Simulation summary

We ran a search for surface states (r2SCAN) on Ba2ZnAs2 (Ibam, #72) and found that its calculated intrusion of empty surface bands into the bulk gap is 0.00 eV, its calculated in-gap extent of occupied surface states above the bulk VBM is 0.06 eV and its calculated combined extension of occupied and unoccupied surface states into the gap is 0.06 eV.

We ran r2SCANh on Ca12Bi7ScGe12O48 (R-3) and found that its calculated energy band gap is 4.04 eV.

When BeZnGe2As4 (I-42m, #121) is calculated with r2SCAN+rVV10, the volumetric mass density is 5.18 g/cm3, the energy relative to competing phases is 14 meV per atom and the cohesion energy is 3.46 eV per atom.

We ran r2SCAN+rVV10 on Ag_i in ordered ZnTe0.5Se0.5 (R3m, #160) and found that its partial atomic volume of a single added Ag atom is 20.2 Å3 and its net cell magnetic moment change ΔM for one added Ag atom is 0.00 μB.